Simulation summary

| compound | space group | functional | ΔHf [eV/atom] |
|---|---|---|---|
| MgLa2SiO6 | I4/m | GGA-PBEsol | -3.31 |